Simulation summary

Ba3Sr (Cmcm), neutral Ba vacancy (next to 4 Ba and 4 Sr), 32-atom cell
functional: GGA-PBEsol
density of states within about 0.4 eV of the Fermi level: 1.494 states/eV per atom

Cs-Sr-Bi compound CsSrBi (P4/nmm)
functional: DFT-LDA
mean electron mass: 0.15 electron masses

CsZnBr₃ (cesium zinc bromide) (C2/m)
functional: GAM
remark: doubtful: it includes the strain energy of another functional's geometry
energy of formation: -1.35 eV per atom

CuBi₃O₆ (copper bismuth oxide) (P2/m), (110)-oriented surface, 9.5 Å film
functional: vdW-DF2
ionization potential: 5.48 eV

Pd₃Sb₂ (palladium antimonide) (Ibam), (010)-oriented surface, 21.7 Å film
functional: rMS-RPBEl
remark: doubtful: it includes the strain energy of another functional's geometry
surface energy: 0.55 J/m²

RbCuTe₃ (rubidium copper telluride) (C2/c), palladium on the copper site, 1 in 6
functional: r²SCAN+SOC
remark: doubtful: it includes the strain energy of another functional's geometry
substitution energy: -0.47 eV

CdSe (cadmium selenide) (P4₂/mnm), (001)-oriented surface, 10.8 Å film
functional: HSE
electron affinity: 4.07 eV
experiment: CdSe (P63mc): electron affinity = 4.95 eV (approximate value)

HfS₃ (hafnium sulfide) (P2₁/m), iridium on the hafnium site, 25% Ir
functional: rVV10
net spin moment of the cell: 1 μB
largest spin moment on one atom: 0.362 μB

W2Se3Te (Pmm2), neutral Se interstitial, 24-atom cell, from the pure elements
functional: r²SCAN+rVV10
defect formation energy: 2.78 eV

Ti₂Nb₂C₃N (R-3m), (11-20)-oriented surface, 6.2 Å film
functional: r²SCAN
work function: 3.80 eV

In₅Al₂As₄Sb₃ (Cm), gallium on the aluminum site (next to 3 As and 1 Sb), 1 in 6
functional: PBEsol0
theoretical widest gap near the Fermi level: 0.734 eV
theoretical gap between filled and empty levels: 0.734 eV

Ti5Si (Cmmm)
functional: HSE
density of states within about 0.2 eV of the Fermi level: 0.553 states/eV per atom